{"formula": "trigonal Ta₂NbB₆ (tantalum niobium boride)", "sg": "P-31m, trigonal", "case": "Zr_Ta, 1 of 6 replaced", "xc": "DFT-PBEsol", "electronic density of states near the Fermi level (within about 0.4 eV) [states/eV per atom]": 0.301}